DFT results

Task: estimate the PBEsol ΔSCF on r2SCAN+rVV10 geometries result for a surface Al atom (bonded to F and 4 O, and to Cl of the adsorbate; 1.8 Å below the adsorbate-free surface's top heavy atom) beside intact adsorbed SiH2Cl2 on amorphous Al2O3 with 7.2 F per nm² (coverage 0.90 per nm²) (remark: its lab check passed, but had no case like this; one small patch, and a learned potential made the glass; the surface is metastable, as it has a lower form; its calibration, in a metal, may not carry over).
Answer: Al 2p3/2 XPS binding energy referred to the vacuum level of the surface before adsorption and calibrated to a single measured peak 81.56 eV

Q: What does PBEsol ΔSCF on r2SCAN+rVV10 geometries give for a surface Al atom (bonded to 9 Al, and to W of the adsorbate; level with the adsorbate-free surface's top heavy atom; Al-Al 2.78 to 2.86 Å, Al-adsorbate W 3.11 Å) beside reacted WF6 (split into F5W (on Al) and F (on Al)) on clean (111) surface of aluminum (adsorbate coverage of 0.91 per nm²) (remark: its lab check passed, but had no case like this; other products may be lower)?
A: The Al 2p3/2 core-level binding energy relative to EF (calibrated against one experimental peak) is 72.59 eV and the ΔEB(Al 2p3/2) relative to the substrate line is -0.05 eV.

Q: What does RPBE ΔSCF on r2SCAN+rVV10 geometries give for a surface Al atom (bonded to 6 Ni and 2 Al, and to O of the adsorbate; 0.2 Å above the adsorbate-free surface's top heavy atom) beside intact adsorbed MeOH on bare NiAl(110) (coverage 1.08 per nm²) (remark: its lab check passed, but had no case like this; its calibration, in a metal, may not carry over)?
A: The Al 2p3/2 core-level binding energy relative to EF (calibrated against one experimental peak) is 72.88 eV.

Q: What does HSE06 ΔSCF on r2SCAN+rVV10 geometries give for an Al atom (bonded to O and 2 C, and to O of the surface) of intact adsorbed AlMe2(OiPr) on amorphous InGaZnO4 with 6.9 OH groups/nm² (adsorbate coverage of 0.86 per nm²) (remark: its lab check passed, but had no case like this; one small patch, and a learned potential made the glass; the surface is metastable, as it has a lower form; its calibration, in a metal, may not carry over; a bond of the surface opens)?
A: The Al 2p3/2 XPS binding energy referred to the vacuum level of the surface before adsorption and calibrated to a single measured peak is 77.64 eV.

Task: estimate the HSE06 ΔSCF on r2SCAN+rVV10 geometries result for an Al atom (in AlBr2; bonded to 2 Br, and to 3 N of the surface) of the adsorbed product of the step N-H* + AlBr3 → N-AlBr2* + HBr on AlN(10-10), with one NH2 on each top Al and one H on each top N (coverage 1.08 per nm²) (remark: its lab check passed, but had no case like this; its calibration, in a metal, may not carry over; the product may have lower forms).
Answer: Al 2p3/2 XPS binding energy referred to the vacuum level of the surface before adsorption and calibrated to a single measured peak 78.61 eV

Q: What does PBEsol ΔSCF on r2SCAN+rVV10 geometries give for an Al atom (bonded to 3 Cl, and to O of the surface) of intact adsorbed AlCl3 on α-cristobalite SiO2(101) with 4.9 Si-CH3 per nm² (coverage 0.61 per nm²) (remark: its lab check passed, but had no case like this; its calibration, in a metal, may not carry over)?
A: The Al 2p3/2 XPS binding energy referred to the vacuum level of the surface before adsorption and calibrated to a single measured peak is 79.94 eV.

Q: What does HSE06 ΔSCF on r2SCAN+rVV10 geometries give for an Al atom (bonded to H and 2 C, and to 3 Si of the surface) of intact adsorbed AlHMe2 on pristine p(2×2)-reconstructed Si(100) with buckled dimers (adsorbate coverage of 0.85 per nm²) (remark: its lab check passed, but had no case like this; its calibration, in a metal, may not carry over; at best metastable, as a reacted form is lower; less sure, as electrons probably drifted into a level that the hole pulls down)?
A: The Al 2p3/2 XPS binding energy referred to the vacuum level of the surface before adsorption and calibrated to a single measured peak is 79.75 eV.

Q: What does r2SCAN ΔSCF on r2SCAN+rVV10 geometries give for a surface Al atom (bonded to 6 Ru and 3 Al, and to Zn of the adsorbate; 0.1 Å below the adsorbate-free surface's top heavy atom; one of 2 alike) beside intact adsorbed ZnEt2 on bare RuAl(110) (coverage 1.00 per nm²) (remark: its lab check passed, but had no case like this; its calibration, in a metal, may not carry over; at best metastable, as a reacted form is lower)?
A: The Al 2p3/2 core-level binding energy relative to EF (calibrated against one experimental peak) is 71.57 eV.

Q: What does PBEsol ΔSCF on r2SCAN+rVV10 geometries give for an Al atom (in C3H9AlN; bonded to N, and to 3 Ir of the surface) of reacted AlH3(NMe3) (split into C3H9AlN (on Ir) and 3 × H (on Ir)) on clean (111) surface of iridium (adsorbate coverage of 0.98 per nm²) (remark: its lab check passed, but had no case like this; its calibration, in a metal, may not carry over; other products may be lower)?
A: The Al 2p3/2 core-level binding energy relative to EF (calibrated against one experimental peak) is 73.52 eV.